Ti on AlP(110); r²SCAN; γ_int -1.05 J/m2
Pnma CaSnO3(010) on P4mm BaTiO3(100); r2SCAN+rVV10 with HSE06 band edges; ΔEv (CaSnO3 relative to BaTiO3) -0.708 eV; ΔEc (CaSnO3 relative to BaTiO3) 0.216 eV
a-Hf2Nb2O9 on a 4H-SiC substrate; r2SCAN with hybrid band edges (remark: a learned potential made the glass; this method failed a lab check: barrier for electrons); conduction-band offset ΔEc (Hf2Nb2O9 relative to 4H-SiC) 0.100 eV
PdSb2 (110) (Pa-3)/Te3SeO8 (001) (P-1); r2SCAN+rVV10 (remark: this method failed a lab check: work of separation); work of separation W_sep 0.311 J/m2